Computed values

Crystal  Case  Theory  Remark  Result
ruthenium thermal ALD on Ru(0001), precursor RuCl₄, second reactant NH₃, third reactant H₂  doses: 10 Pa for 2 s then 100 Pa for 10 s then 100 Pa for 10 s, with 5 s purges  a mean-field microkinetic model on rev-vdW-DF2 (worse than guessing on published processes)  this model missed its lab check; by-products leave only because the model's crowding weakens their binding; self-limited growth  net Ru growth per cycle at 200 °C 2.5 atoms/nm²
hydroxylated monoclinic ZrO₂ (-111) surface with a bridging OH density of 4.5 nm⁻²  reaction O-H* + Hf(MeCp)2Me2 → O-Hf(MeCp)Me2* + MeCpH (Hf(MeCp)2Me2 = dimethylbis(methylcyclopentadienyl)hafnium), 1.33 nm² cell, gas at 10 Pa  transition-state theory on r²SCAN+rVV10  this method missed its lab check on sticking probabilities; a lower path may exist; with estimated vibrations  log10 of the net turnover frequency in s⁻¹ at 150 °C, neglecting competing reactions -2.8; log10 of the net turnover frequency in s⁻¹ at 250 °C, neglecting competing reactions -2.7; log10 of the net turnover frequency in s⁻¹ at 350 °C, neglecting competing reactions -2.7; log10 of the net turnover frequency in s⁻¹ at 450 °C, neglecting competing reactions -2.6
clean C54-TiSi₂(001) surface  tetrakis(dimethylamido)hafnium adsorbed on a full inhibitor layer of (dimethylamino)trimethylsilane (bound by SiMe3(NMe2) → SiC3H9* + C2H6N*; 1.3 per nm²), less one molecule per cell,, 1.57 nm² cell  rev-vdW-DF2//r²SCAN+rVV10  not checked against measurements; the inhibitors move aside, over an unknown barrier; the slab has a lower form  energy of molecular adsorption, with negative values meaning bound -2.67 eV
non-crystalline HfO₂ with 6.7 surface OH groups per square nanometer  reaction C6H6N* + H* → aniline at a full inhibitor layer of aniline (bound by aniline + OH* → C6H6N* + H2O; 4.2 per nm²), 1.19 nm² cell  transition-state theory on optB88-vdW//r²SCAN+rVV10  r2SCAN+rVV10 missed its lab check on layers' densities and losses; a higher saddle may lie on the way; an unconfirmed saddle; one patch of a glass that a learned potential made; with estimated vibrations  Ea(forward, 250 °C) in the Arrhenius rate law 0.67 eV; log10 k_fwd (k_fwd in s⁻¹) at 250 °C 7.0; decadic logarithm of the reverse reaction rate constant, k in s⁻¹, at 250 °C 2.1
amorphous In-Ga-Zn-O (In:Ga:Zn = 2:1:2)  Ga atom (bonded to 4 O; 3.77 Å from the defect) at an O vacancy holding one H (charge -1; as H on metal; the missing O was bonded to 1 In, 1 Ga and 1 Zn; nearest metals Ga at 1.8 Å, Zn at 2.0 Å, In at 2.5 Å, Zn at 3.0 Å and Zn at 3.3 Å)  r²SCAN  not checked against measurements; a learned potential made the glass; it may ionize in a larger cell; metals trap two of the electrons, and in HSE06 such forms are almost never as stable as charge +1; includes a lasting rearrangement of the glass; without the cell's charged background, about 0.2 eV higher per unit of positive charge; with the core hole its sign may differ  Ga 1s XPS binding energy shift (initial-state approximation) referenced to the mean of all Ga sites in the defect-free film 0.10 eV; Ga 1s binding energy shift in the initial-state approximation, relative to the same atom without the defect 0.32 eV
isolated neutral P–Pt atom pair  lowest electronic state found, classical scattering by the repulsive part of the potential, by centre-of-mass energy  scalar-relativistic ωB97M-V  not checked against measurements  transport cross section at 100 eV 3.94 Å²; transport cross section at 300 eV 2.53 Å²; transport cross section at 1000 eV 1.35 Å²; transport cross section at 3000 eV 0.689 Å²
isolated neutral He–Mg atom pair  lowest electronic state found, classical scattering by the repulsive part of the potential, by centre-of-mass energy  scalar-relativistic MP2  not checked against measurements  transport cross section at 100 eV 1.08 Å²; transport cross section at 300 eV 0.408 Å²; transport cross section at 1000 eV 0.122 Å²; transport cross section at 3000 eV 0.0347 Å²
gas-phase ion-pair formation e⁻ + LaCl3(NHMe2) → LaCl2(NHMe2)⁺ + Cl⁻ + e⁻  -  PBE0-D3(BJ)//ωB97X-D3(BJ)  not checked against measurements  thermochemical onset at 0 K 7.07 eV
gas-phase dissociative electron attachment e⁻ + AlMe(nBu) → AlMe + nBu⁻  -  CCSD(T)//ωB97X-D3(BJ)  not checked against measurements  thermochemical onset at 0 K 1.62 eV
Cu₂O(100) surface bearing 5.6 bridging OH groups per nm², representing the native oxide of copper  inhibitor layer of trimethoxy(propyl)silane (bound by Si(nPr)(OMe)3 + H* → SiC5H13O2* + CH4O), 1.43 nm² cell, 0.7 molecules per nm²  r²SCAN+rVV10  this layer may not form  fractional surface coverage by the molecules' van der Waals spheres 0.34; maximum gap diameter, d_max 8.8 angstrom; mean h_top of the molecules, measured from the surface 3.6 angstrom
amorphous In2O3  O atom (bonded to 4 In at 2.18 to 2.34 Å), defect-free, quenched sample 3  LAK on r²SCAN geometries  such values missed their lab check; a learned potential made the glass  NQCC C_Q for ¹⁷O 1.80 MHz
dried amorphous SiO₂ substrate with exposed, strained silicon sites and 1.4 × 10¹⁴ free OH groups per cm²  surface O atom (bonded to Si, and to Al of the adsorbate; 1.7 Å below the adsorbate-free surface's top heavy atom) beside reacted AlCl3 (split into AlCl2 (on O) and Cl (on Si)), coverage 0.69 per nm²  PBEsol ΔSCF on r²SCAN+rVV10 geometries  its lab check passed, but had no case like this; one small patch, and a learned potential made the glass; the surface is metastable, as it has a lower form; other products may be lower  binding energy Eb of the oxygen 1s level with respect to the vacuum level of the surface without adsorbates (calibrated to one measured line) 537.08 eV; O 1s relative binding energy (substrate line set to zero) -1.10 eV
hydrogen substituting for oxygen (H_O) in amorphous InGaZnO₄ generated with a cooling rate of 270 K/ps  -  DD-PBE0  a learned potential made the glass; not checked against measurements; leaves out levels buried in the valence band; some of its traps are shallow in r2SCAN, and may ionise in a larger cell  σ of the occupied KS defect level over sites, charge -1 0.51 eV
gas-phase reaction Bi(OH) → Bi + OH  -  a collision-limit estimate on CCSD(T)//PBE0-D3(BJ)  not checked against measurements  upper bound on log10(k∞/s⁻¹) at 200 °C -13.0; upper bound on log10(k∞/s⁻¹) at 300 °C -8.1; upper bound on log10(k∞/s⁻¹) at 400 °C -4.7
dissociative electron ionisation of isolated Ir(CO)(N₂) (products: Ir(CO), N₂⁺, 2 e⁻)  -  r²SCAN-D4//ωB97X-D3(BJ)  not checked against measurements  thermochemical onset at 0 K 16.86 eV
amorphous In-Ga-Zn-O (In:Ga:Zn = 1:2:1)  O atom (bonded to 2 In and 1 Ga at 1.86 to 2.13 Å) (the higher in coupling of 2 such), defect-free, quenched sample 4  HSE06 on r²SCAN geometries  such values missed their lab check; a learned potential made the glass  NQCC C_Q for ¹⁷O 6.89 MHz
single Ir adatom at a B-type step on Ir(111)  -  r²SCAN+rVV10  this method missed its lab check on barriers  upper-terrace surface diffusion activation energy, hop mechanism 0.363 eV; migration barrier along the step bottom, by hopping 1.029 eV; step-descent barrier by hopping, from the upper step edge 0.388 eV; EES (hopping), descent saddle relative to terrace saddle -0.202 eV; exchange barrier for interlayer transport down the step, measured from the upper-edge site 0.552 eV; ES barrier for descent by exchange, E_saddle(step) − E_saddle(terrace) -0.038 eV
hydroxylated hexagonal La₂O₃(0001) (rearranged, surface OH) with 6.7 HCl/nm² adsorbed  1.20 nm² cell  r²SCAN+rVV10  a rebuilt layer, which a real surface needn't reach; from a provisional projection  bond-averaged H-O ICOHP for added H atoms with O coordination number 1 -9.43 eV; ICOBI bond index of the H–O bonds, averaged over added H with O coordination number 1 0.77
wurtzite Al₀.₆₇Sc₀.₃₃N doped with 8.33% Ga on the cation sites  (0001) film at -3% biaxial strain, one quasi-random Al28Sc16Ga4N48 cell, single domain  r²SCAN  the same calculation in r2SCAN+rVV10 missed its lab check  d33,f along the film normal 4.50 pm/V
atomic C adsorbed on Mo/N-terminated β-Mo2N(001)  -  rev-vdW-DF2  -  Bader charge on the adsorbate (net) -1.26 e; ΔΦ upon adsorption (1 adsorbate per 1.08 nm²) 0.07 eV; highest unscaled harmonic adsorbate frequency ω_max 598 1/cm
gas-phase ion-pair formation e⁻ + ZnCl(OMe) → Zn(OMe)⁺ + Cl⁻ + e⁻  -  r²SCAN-D4//ωB97X-D3(BJ)  not checked against measurements  thermochemical onset at 0 K 9.34 eV
Cl at the coincidence-site interface formed by Cu(111) and wurtzite-type AlN(0001) with Al termination  one solute atom per 0.72 nm², matched at 13:9 surface cells, rotated by 13.9°, AlN strained by -2.2% and -2.2%  RPBE  not checked against measurements; an idealized interface, with no sites tried inside the AlN  solute segregation energy to the lowest-energy site from a substitutional site in bulk Cu (negative if bound) -1.75 eV
clean p(2×2)-reconstructed Si(100) surface with asymmetric dimers  band of the Si-N stretch of N bonded to two C and Si (mixed with the motion of the slab's own bonds; one mode per cell) at the reacting site after the step Hf(NEtMe)4 → Hf(NEtMe)3* + NEtMe*, 1.2 nm² cell  GGA-PBEsol  not checked against measurements; the product may have lower forms; rough, from few k-points  per-cell infrared absorption intensity summed over x and y in the surface plane 15 km/mol
gas-phase dissociative electron attachment e⁻ + MoO2MeCl → MoO2Me⁻ + Cl  -  B2GP-PLYP-D3(BJ)//ωB97X-D3(BJ)  not checked against measurements; a ground state's spin is unsure  thermochemical onset at 0 K 2.95 eV